First-principles data

Within GGA-PBEsol, Cl substituting for P in SrScP (P4/nmm) (1 in 8) is found to have a substitution energy of 0.52 eV.
Within r²SCAN, the orthorhombic SnTi3(110) surface (slab thickness = 15.0 Å) is found to have a mean distance to the closest neighbouring atom of 2.766 angstrom, a slab thickness between the outermost nuclei of 13.57 angstrom and a shortest interatomic distance of 2.630 angstrom.
Within GGA-PBEsol, the AgFeO2(001) surface (C2/c, no. 15) (slab thickness = 5.0 Å) is found to have a surface energy per unit area of 0.52 J/m^2.
Within TASK, a S atom occupying an O lattice site (SO) (3-fold site) in O4WZn2 (C2/c, no. 15) (1 in every 16 substituted) is found to have a calculated widest DOS gap near the Fermi level EF of 1.527 eV and a calculated HOMO-LUMO energy gap ΔEHL of 1.527 eV.
the Fe4Mn2Ni(11-20) surface (R-3m, no. 166) (slab thickness = 4.8 Å) was studied in r²SCAN (remark: doubtful), where its surface energy per unit area equals 0.37 J/m^2.
Within HSE06, Rh3Ta2 (Fdd2, no. 43) (remark: doubtful: it includes the strain energy of another functional's geometry) is found to have an E_form of -0.66 eV atom⁻¹.
Within GGA-PBEsol, PPt5Tl (P4/mmm, no. 123) is found to have a density of states within about 0.4 eV of the Fermi energy of 0.256 states/eV per atom.
Within LDA, a N atom occupying a C lattice site (NC) in B2CPt2Y (I4/mmm, no. 139) (20% N-doped) is found to have a density of states within about 0.4 eV of the Fermi energy of 0.309 states/eV per atom.